Crystal, System, Theory, Remark, Result
the aqueous cleavage of the Si-O bond of SiF2-O in the ring SiF2O(SiH2O)2 (a cluster model of strained SiO2) by water, "3 further explicit waters, in pure water, associative path", LC-ωPBE-D3(BJ)/SMD//B3LYP-D4, this method missed its lab check; the change with temperature is unreliable, lg(k/s⁻¹) per bond from Eyring theory in pure H2O at 80 °C 6.1; lg(k/s⁻¹) per bond from Eyring theory in pure H2O at 160 °C 5.9
"breaking of the Si-Ge bond in a cluster model of SiGe, SiH2(GeH3)-GeH3, on reaction with NH3 in the aqueous phase", "direct mechanism with no adduct intermediate, 3 additional explicit waters, etchant concentration 1 mol/L", r2SCAN-D4/SMD//B3LYP-D4, this method missed its lab check; ωB97M-V's barriers for Ge and SiGe are far above those from measured etch rates, Gibbs energy of activation at 25 °C taken as the largest increase from the reactants or any preceding minimum 122.7 kJ mol⁻¹; log10 of the Eyring rate constant per bond (s⁻¹) at 25 °C and 1 M etchant -8.7
(2×1) structure of the clean Si0.75Ge0.25(001) surface, "reaction Si2H6(g) → Si2H5* + H* (dissociative adsorption) at the two atoms of one dimer (bare Si and bare Si), 2.41 nm² simulation cell", transition-state theory on rev-vdW-DF2//r2SCAN+rVV10, r2SCAN+rVV10 missed its lab check on barriers; one random arrangement of the alloy, log10 k_ads→TS (k in s⁻¹) at 800 °C 10.4; log10 k_ads→TS (k in s⁻¹) at 1000 °C 10.6
"hydroxylated wurtzite ZnO(0001), with 5.6 bridging OH per nm²", "surface Zn atom (bonded to 4 O; 1.3 Å below the adsorbate-free surface's top heavy atom; one of 2 alike) beside reacted acetylacetone (enol) (split into C5H7O2 (on Zn) and H (on O)), coverage 0.92 per nm²", r2SCAN ΔSCF on r2SCAN+rVV10 geometries, "the slab has an unscreened polarization field; the slab's own field lowers the top's lines by roughly 0.2 eV against the substrate's; its calibration, in a metal, may not carry over; other products may be lower", BE(Zn 2p3/2) relative to E_vac of the surface prior to adsorption (single-line experimental calibration) 1024.52 eV